Calculated properties

At the RPBE//rev-vdW-DF2 level, N$_2$H$_4$(ad) → NH$_2$NH(ad) + H(ad) on Cp/Rh(111) (Cp precoverage 1.9 × 10¹⁴ cm⁻²) (1.57 nm² cell) shows an energy barrier for the surface reaction from the adsorbed initial state of 1.05 eV and a reverse activation barrier from the separately adsorbed products of 1.10 eV.
According to rev-vdW-DF2, the reaction Ni(cyclo[CCHCHCHCH])(CH2CHCH2)* → Ni(CH2CHCH2)* + cyclo[CCHCHCHCH]* on Ni/Si-terminated NiSi(010) (axes b < a < c) (remark: this method missed its lab check; an adsorbate's ring lies on the surface, and has nearly left its metal) has an energy barrier for the surface reaction from the adsorbed initial state of 0.36 eV.
According to RPBE//rev-vdW-DF2, NH* → H* + N* on Al-terminated D0₂₃-ZrAl$_3$(110) has an energy barrier for the surface reaction from the adsorbed initial state of 1.46 eV.
At the rev-vdW-DF2 level, CH$_2$CC(O)O* → CHCC(O)O* + H* on Ir(100) (remark: this method missed its lab check) shows an energy barrier for the surface reaction from the adsorbed initial state of 0.46 eV.
According to optB88-vdW//rev-vdW-DF2, the reaction MoH2(cyclo[CCHCHCHCH])(Cp)* → MoH2(Cp)* + cyclo[CCHCHCHCH]* on Si-terminated hexagonal MoSi2(10-11) (remark: the same calculation in rev-vdW-DF2 missed its lab check) has an energy barrier for the surface reaction from the adsorbed initial state of 0.26 eV.
At the r2SCAN+rVV10//rev-vdW-DF2 level, the surface reaction AlI$_4$* → AlI$_3$* + I* over η2-CuAl(001) (Al/Cu termination, b < c < a setting) (remark: the same calculation in rev-vdW-DF2 missed its lab check) shows an energy barrier for the surface reaction from the adsorbed initial state of 0.03 eV.
At the optB88-vdW//rev-vdW-DF2 level, the reaction SiCl$_4$* → SiCl$_3$* + Cl* on Si-terminated NbSi$_2$(10$\bar{1}$2) precovered with 3.9 CH$_3$O per nm² (1.53 nm² cell) (remark: the same calculation in rev-vdW-DF2 missed its lab check on clean surfaces' barriers) shows an energy barrier for the surface reaction from the adsorbed initial state of 0.41 eV, a transition-state energy referenced to the vapour-phase reactant of -0.14 eV and a transition-state destabilization relative to the clean surface, both energies referenced to the gas (positive = less stable) of -0.12 eV.
At the RPBE//rev-vdW-DF2 level, the reaction Ru(C6H6)(chd)* → Ru(cyclo[CCHCHCHCHCH])(chd)* + H* on Al/Ru-terminated RuAl(110) (chd: 1,3-cyclohexadiene) (remark: the reactant is unbound in this method, so this means little) shows an energy barrier for the surface reaction from the adsorbed initial state of 0.43 eV.
According to optB88-vdW//rev-vdW-DF2, HI* → H* + I* on PF$_3$-precovered Ru(0001) (2.9 PF$_3$/nm²) (1.02 nm² cell) (remark: the same calculation in rev-vdW-DF2 missed its lab check on clean surfaces' barriers; the saddle is mainly another motion than the bond's breaking) has an energy barrier for the surface reaction from the adsorbed initial state of 0.04 eV and a reverse activation barrier from the separately adsorbed products of 2.12 eV.
At the r2SCAN+rVV10//rev-vdW-DF2 level, dissociation of adsorbed CH$_3$CH(CH$_3$)NCCH$_3$ into CH$_3$C(CH$_3$)NCCH$_3$* and H* on Al-terminated NiAl(100) (remark: the same calculation in rev-vdW-DF2 missed its lab check) shows an energy barrier for the surface reaction from the adsorbed initial state of 0.91 eV.
According to r2SCAN+rVV10//rev-vdW-DF2, dissociation of adsorbed CH$_3$N(CH$_3$)CH$_2$CH$_2$NCH$_3$ into CH$_3$N(CH$_3$)CH$_2$CHNCH$_3$* and H* on Al-terminated Ni$_2$Al$_3$(10$\bar{1}$1) (remark: the same calculation in rev-vdW-DF2 missed its lab check) has an energy barrier for the surface reaction from the adsorbed initial state of 1.51 eV.
According to optB88-vdW//rev-vdW-DF2, the reaction Co(CO)3(NO)* → Co(CO)3* + NO* on Co/Si-terminated CoSi(100) precovered with 13.7 Si per nm² (1.17 nm² cell) (remark: the same calculation in rev-vdW-DF2 missed its lab check on clean surfaces' barriers; an adsorbed state may be short-lived; the surface itself rearranges) has an energy barrier for the surface reaction from the adsorbed initial state of 0.23 eV.